When FeSi (phase not stated) is measured, the saturation moment per atom is 0.1 μB (5 K, disordered alloy, per Fe atom, magnetisation measurements). Within GGA-PBE, CsCl-type FeSi is found to have a net spin moment of 0.00 Bohr magnetons per atom.
Within r2SCAN meta-GGA, orthorhombic strontium calcium chromium oxide (Sr<sub>2</sub>CaCr<sub>2</sub>O<sub>5</sub>) in Immm is found to have a formation energy of -2.63 eV atom⁻¹.
Within r2SCAN+rVV10, tetragonal BaAgSeF in P4/nmm is found to have a mean atomic volume of 22.0 Å³ per atom.
Within r2SCAN+U, LiCuFeF6 in Pc is found to have a calculated energy band gap of 1.10 eV.
tetragonal lithium silicide (LiSi) in I4<sub>1</sub>/a was studied in r2SCAN meta-GGA, where its bulk modulus B<sub>0</sub> equals 56 GPa.
monoclinic thallium mercury gold selenide (TlHgAuSe<sub>2</sub>) in P2/c was studied in HSE06+D3, where its net spin moment equals 0.00 Bohr magnetons per atom.
monoclinic yttrium manganese iron oxide (Y<sub>2</sub>MnFeO<sub>6</sub>) in P2<sub>1</sub>/c was studied in r2SCAN+U, where its density equals 5.64 g/cm³.
Within r2SCAN meta-GGA, orthorhombic chromium hydride (CrH<sub>2</sub>) in Pnma is found to have a density of 4.36 g/cm³, an E<sub>hull</sub> (compound itself excluded from the hull) of 62 meV atom⁻¹, a cohesive energy of 2.66 eV atom⁻¹ and a DOS at the Fermi level of 0.15 per eV per atom.